Simulation summary

Calculations on the etch step (*O)3SiF + HCl(g) → (*O)2SiClF + *OH (HCl breaking the Si-O back bond) on a-SiO2 with 4.1 F atoms/nm² (reacting Si: initial d(Si-F) = 1.56 Å, d(Si-O) = 1.61, 1.62, 1.64 Å, 1.64 Å bond broken, 1.45 nm² supercell) with rev-vdW-DF2//r²SCAN+rVV10 (remark: r2SCAN+rVV10 missed its lab check on barriers; one patch of a glass that a learned potential made; one site of one small amorphous model; the surface is metastable, as it has a lower form) yield an intrinsic activation barrier (referenced to the adsorbed reactants) of 1.42 eV, a saddle-point energy relative to the separated-reactant asymptote of 1.15 eV, an energy barrier for the reverse reaction of 1.84 eV and an overall Ea (max. rise from any state to a later state) of 1.42 eV. With RPBE//r²SCAN+rVV10, we obtain for the reaction In (second layer) + Si (top layer) → In (top layer) + Si (second layer) (direct exchange between the top two layers; the two bonded atoms swap places directly, with no adatom or vacancy to help) on biaxially strained (+3.0%) clean Si(001)-(2×1) (surface cell area 2.51 nm²) (remark: not checked against measurements; a bare dimer is flat rather than buckled in some state; its electronic state is in doubt; on this stretched face a flat dimer may be lower) a barrier height of 0.83 eV and an activation energy for the back reaction of 1.50 eV. With HSE06-D3(BJ)//r²SCAN+rVV10 with a ωB97M-V cluster correction, we obtain for the reaction O-H* + TiCl4 → O-TiCl3* + HCl (first ligand exchange) on 4H-SiC(0001) with one OH group on each top-layer Si (0.98 nm² surface cell) (remark: r2SCAN+rVV10 missed its lab check on barriers; a higher saddle may lie on the way; on the hexagonally stacked one of this polytype's two terraces) a transition-state energy above the adsorbed reactants of 0.81 eV, a saddle-point energy relative to the reactant asymptote of 0.31 eV, a reverse barrier height measured from the adsorbed product state of 1.18 eV and an effective activation barrier E_eff (maximum height of any state above any preceding state, desorption included) of 0.81 eV. With RPBE//r²SCAN+rVV10, we obtain for the reaction PH2* + H* → PH* + H2(g) (elimination from an adsorbed fragment; the group's H leaves with the other site's H) at a threefold atom at the trench's edge and the dimer atom that it bears (Ga-PH2 and As-H) on otherwise clean GaAs(001) with the β2(2×4) reconstruction (surface cell area 2.55 nm²) (remark: not checked against measurements) a barrier height of 1.98 eV.